Computed values

1. La<sub>3</sub>CuSnS<sub>7</sub> [P6<sub>3</sub>, no. 173]: DFT-r2SCAN ρ<sub>calc</sub> 4.81 g/cm^3, energy relative to competing phases -34 meV atom⁻¹, cohesive energy of the solid 5.08 eV atom⁻¹ [expt.: density = 4.922 g/cm³ (hexagonal, calculated from X-ray cell)]
2. Mn<sub>2</sub>Si [I4/mmm, no. 139]: DFT-r2SCAN formation enthalpy -0.20 eV atom⁻¹
3. A15 Mo<sub>3</sub>Ir, (321) surface plane: DFT-r2SCAN γ<sub>surf</sub> 3.00 J/m^2
4. double perovskite Pb<sub>2</sub>MgTeO<sub>6</sub> [Fm-3m, no. 225]: r2SCAN+rVV10 formation enthalpy -1.70 eV atom⁻¹
5. Ti<sub>2</sub>GeSi<sub>3</sub> [C222<sub>1</sub>, no. 20], oxygen at an interstitial site: DFT-r2SCAN (remark: in a cell of 12 atoms) O–host binding energy for a single guest atom 1.35 eV, change in cell volume induced by one extra oxygen atom 9.8 Å³
6. Hf2Ti3C4 [C2/m]: DFT-r2SCAN bulk modulus B 202 GPa
7. ZnIn2Te4 [I-4]: DFT-r2SCAN formation enthalpy -0.51 eV atom⁻¹
8. Na2CdSnSe4 [I-42m], (001) surface: r2SCAN+rVV10 E<sub>vac</sub> − E<sub>VBM</sub> 3.57 eV
9. Zr<sub>2</sub>Sn [I4/mcm, no. 140], (101) surface plane: r2SCAN+rVV10 γ<sub>surf</sub> 1.77 J/m^2
10. Li2BaSnTe4 [I-42m]: r2SCAN+rVV10 bulk modulus B 28 GPa
11. La5Pb4 [Pnma], (100) surface: DFT-r2SCAN work function Φ 2.77 eV
12. CdAlBiTe [Pmn2<sub>1</sub>, no. 31], (010) surface plane: DFT-r2SCAN γ<sub>surf</sub> 0.23 J/m^2
13. chalcopyrite copper aluminum sulfide: an optimally tuned hybrid (PBE-based) tuned short-range Hartree–Fock exchange fraction 25.9 %, mean-square spread of the Wannier orbital chosen for optimal tuning 3.02 Å²
14. Tl<sub>2</sub>TeS<sub>3</sub> [Pnma, no. 62], neutral vacancy on the sulfur sublattice, S-rich: DFT-r2SCAN defect formation enthalpy ΔH<sub>f</sub> 0.69 eV
15. PbCuO<sub>2</sub> [Imma, no. 74]: DFT-r2SCAN largest site-resolved magnetic moment 0.54 Bohr magnetons, saturation magnetic polarisation J<sub>s</sub> 0.00 T, magnetic energy difference ΔE = E<sub>other</sub> − E<sub>FM</sub> (lowest-energy other order) -80 meV per magnetic atom
16. Ca2AgAu2 [Immm], (013) surface: DFT-r2SCAN γ<sub>surf</sub> 0.81 J/m^2
17. Ti<sub>4</sub>Cd<sub>2</sub>N [Fd-3m, no. 227]: r2SCAN+rVV10 shear modulus 59 GPa, E-modulus 157 GPa
18. Ag4Ta7(PF6)F42 [P1], (101) surface: r2SCAN+D4 γ<sub>surf</sub> 0.19 J/m^2
19. CsAg₂AuTe₂ [C2/m]: DFT-HSE06 computed VBM–CBM gap 1.08 eV
20. PbGa<sub>2</sub>I<sub>6</sub> [R3, no. 146]: r2SCAN+rVV10 computed VBM–CBM gap 2.43 eV
21. ZrRh<sub>2</sub>Cu [P4/mmm, no. 123]: DFT-r2SCAN cell volume per atom 14.8 Å3/atom
22. Mg<sub>2</sub>AsN<sub>3</sub> [Cmc2<sub>1</sub>, no. 36]: DFT-HSE06 computed smallest valence-to-conduction band separation at the same k-point 4.29 eV, ρ<sub>calc</sub> 3.85 g/cm^3, energy relative to competing phases -87 meV atom⁻¹
23. Cu<sub>2</sub>AlBS<sub>4</sub> [I-4, no. 82], (103) surface plane: DFT-r2SCAN γ<sub>surf</sub> 0.67 J/m^2
24. Al27Sb26N [P1]: DFT-HSE06 cell volume per atom 28.2 Å3/atom
25. Nb<sub>3</sub>Ni<sub>2</sub> [I4/mmm, no. 139]: r2SCAN+rVV10 shear modulus 52 GPa, E-modulus 144 GPa
26. β-trilithium phosphate [Pmn2<sub>1</sub>, no. 31]: DFT-r2SCAN self-trapped hole level depth 2.61 eV, self-trapping energy E<sub>ST</sub> of a hole 0.951 eV
27. YAgAl2 [Cmcm]: DFT-r2SCAN formation enthalpy -0.43 eV atom⁻¹
28. NaTaN<sub>2</sub> [R-3m, no. 166]: G0W0 with spin-orbit coupling computed VBM–CBM gap 2.25 eV
29. Mg<sub>2</sub>ZnSe<sub>2</sub>S [Cmc2<sub>1</sub>, no. 36]: DFT-r2SCAN formation enthalpy -1.30 eV atom⁻¹
30. ScNbNi2Sn2 [I-42d], (101) surface, no spin: DFT-r2SCAN γ<sub>surf</sub> 2.03 J/m^2
31. HfZr2C2 [Fddd], (001) surface: DFT-r2SCAN γ<sub>surf</sub> 2.40 J/m^2
32. Pd<sub>4</sub>Au<sub>3</sub>Zn [I4/mmm, no. 139], (114) surface plane: DFT-r2SCAN r2SCAN-calculated energy of nondissociative adsorption of H<sub>2</sub>S -0.79 eV